We ran DFT (r2SCAN) on ordered GaSe0.75S0.25 (P63mc, No. 186) (uniaxial strain ∥ [1-100]: +2.4%) and found that its me* is 0.17 m₀.

We ran hybrid DFT (HSE06) on alpha-MoNiO4 (remark: doubtful) and found that its me* is 1.57 m₀.

We ran SCAN on YbFCl (P4/nmm, No. 129) (external pressure of 6 GPa) and found that its me* is 0.46 m₀.

When BSe (R-3m, No. 166) (external pressure of 4 GPa) is calculated with HSE06+D3, the me* is 0.32 m₀.

When LiGeBiS3 (P3m1, No. 156) is calculated with DFT (r2SCAN), the me* is 0.31 m₀.

When Pb2SeBr2 (R-3m, No. 166) (uniaxial strain ∥ [1-100]: -2.4%) is calculated with DFT (LDA), the me* is 0.26 m₀.

We ran DFT (LDA) on C5H16N2O10P2 (P-1) (at 2 GPa) (remark: doubtful) and found that its me* is 8.10 m₀.

When CO2 (P42/mnm, No. 136) is calculated with GLLB-SC, the me* is 0.78 m₀.

We ran rev-vdW-DF2 on Pt2ZrSe6 (C2/m, No. 12) (remark: doubtful: the gap is so narrow that the bands may be inverted) and found that its me* is 0.47 m₀.

We ran DFT (r2SCAN) on PtSiS (Pca21, No. 29) and found that its me* is 0.27 m₀.

When O1-NiO2 is calculated with optB88-vdW (remark: doubtful: it relaxed to a cell whose proportions differ from the given one's by over 8%), the me* is 0.77 m₀.

When In4AlP4Sb (Imm2) is calculated with GAM (remark: doubtful: the gap is so narrow that the bands may be inverted), the me* is 0.06 m₀.

We ran HSE12s on GdSbO4 (P2/c, No. 13) and found that its me* is 0.44 m₀.

We ran DFT (r2SCAN) on Mg6Te5Se (C2/m, No. 12) (uniaxial ε_[010] = -3.6%, ε⊥ = 0) and found that its me* is 0.24 m₀.

We ran DFT-PBEsol on Cs2K2Mg4Sb3As (I4mm) and found that its me* is 0.15 m₀.

We ran DFT-PBEsol on La6O6SeS2 (P-31m, No. 162) and found that its me* is 0.90 m₀.

We ran hybrid DFT (HSE06) on monoclinic Cu2SiS3 (Cc) (+1.5% biaxial strain in the (001) plane) and found that its me* is 0.26 m₀.

We ran r²SCAN+D3(BJ) on ordered Sn0.5Si0.5S0.5Se1.5 (P21/m, No. 11) (remark: doubtful) and found that its me* is 0.36 m₀.

We ran DFT (r2SCAN) on Zn2Cd3MgS6 (P3m1, No. 156) (-3% equibiaxial strain in (11-20), other strain components zero) and found that its me* is 0.22 m₀.

When AlAgMg2Te4 (I-42m, No. 121) (-1.5% equibiaxial strain in (100), other strain components zero) is calculated with BEEF-vdW, the me* is 0.15 m₀.

When ordered CsHgBrI1.5Cl0.5 (Pm, No. 6) is calculated with DFT (r2SCAN), the me* is 0.64 m₀.

When Cu3KRb2Sb2 (R-3m, No. 166) is calculated with DFT (r2SCAN), the me* is 0.46 m₀.

We ran hybrid DFT (HSE06) on wurtzite AlN (applied [11-20]–[1-100] shear of +3.38%) and found that its me* is 0.30 m₀.

We ran DFT (r2SCAN) on MgZn5O6 (C222) (+1.6% biaxial strain in the (010) plane, other dimensions held) (remark: doubtful: the pseudopotential, basis or grid may have caused an error) and found that its me* is 0.22 m₀.

We ran DFT (LDA) on GaSCl (Amm2, No. 38) (+1.5% equibiaxial strain in (001), other strain components zero) and found that its me* is 0.35 m₀.

When ordered PbS0.5Se0.5 (P3m1, No. 156) is calculated with DFT (r2SCAN) (remark: doubtful), the me* is 0.39 m₀.

When BiGa2Ir4Nb4Sb (I-4, No. 82) is calculated with hybrid DFT (HSE06) (remark: doubtful), the me* is 0.28 m₀.

When ordered Mg0.25Hg0.75S (P-43m, No. 215) is calculated with hybrid DFT (HSE06), the me* is 0.13 m₀.

When NiAs-type BaO (external pressure of 4 GPa) is calculated with TASK, the me* is 0.50 m₀. When BaO (phase not stated) at ambient pressure is measured, the electron mass is 0.59 m_e (600 K, Hall mobility).

When CrSnInCl6 (P3, No. 143) (applied [1-100]–[11-20] shear of +1.5%) is calculated with hybrid DFT (HSE06) (remark: doubtful), the me* is 1.38 m₀.

When SrSbAsO6 (P-31m, No. 162) is calculated with mBJ, the me* is 0.75 m₀.

When NaCaPbNbO6 (F-43m) (on the lattice of NaSrPbNbO6) is calculated with TPSS, the me* is 0.29 m₀.